Calculated properties

We ran r2SCAN with spin-orbit coupling on Cs2TlAlH6 (Fm-3m) and found that its VBM spin splitting (r2SCAN) is 0.000 meV, its Rashba parameter at the VBM (r2SCAN) is 0.00 eV Å, its CB-edge spin splitting Δ_c from r2SCAN is 0.000 meV, its CBM Rashba splitting parameter calculated with r²SCAN is 0.00 eV Å and its valley splitting energy at the top of the valence band with the r2SCAN meta-GGA is 0.000 meV.

When barium aluminum sulfide (BaAl2S4) (Ama2) (start: r²SCAN) is calculated with G0W0 from r2SCAN, the minimum over k of E_c(k) − E_v(k) in r2SCAN-based G0W0 is 5.59 eV and the difference between the direct and fundamental band gaps (G0W0 from r2SCAN) is 0.02 eV. Measurements on BaAl2S4 (cubic, Pa-3) find a band gap of 4.1 eV.

When InTh (Cmcm) is calculated with DFT-r2SCAN (remark: the magnetic order is undecided), the magnetic moment per atom is 0.17 Bohr magnetons per atom.

We ran r2SCAN+rVV10 on Bi2Th (I4/mmm) and found that its magnetic moment per atom is 0.00 Bohr magnetons per atom.

When Eu3PI3 (P21/m) is calculated with the free ion's multiplets, the effective magnetic moment of the free f ion at 300 K is 7.9 Bohr magnetons.

When cesium trifluorozincate (CsZnF3) (Pm-3m) is calculated with PBE0, the calculated band gap is 6.91 eV.

We ran DFT-r2SCAN on SrGeN2 (I-4m2) and found that its E_f is -0.48 eV atom⁻¹.

When Pb9C36ClF17 (P1) is calculated with r2SCAN+rVV10, the mass density is 5.33 g/cm3, the energy relative to competing phases is 38 meV/atom, the energy of cohesion is 6.16 eV atom⁻¹ and the D(E_F) is 0.00 per eV per atom.

When Mo4HfSi3 (C2/m) is calculated with DFT-PBE, the magnetic moment per atom is 0.00 Bohr magnetons per atom.

We ran r2SCAN+rVV10 on Mg(SO3F)2·2H2O (P21/c) and found that its mass density is 2.24 g/cm3, its energy relative to competing phases is 29 meV/atom and its energy of cohesion is 4.14 eV atom⁻¹.

We ran DFT-r2SCAN on Rh2SrSb2 (I4/mmm) and found that its magnetic moment per atom is 0.18 Bohr magnetons per atom.

We ran a fit to the RPA's screening (on r2SCAN's bands) on Hg2CaI2 (P-3m1) and found that its inverse screening length is 1.13 Å⁻¹.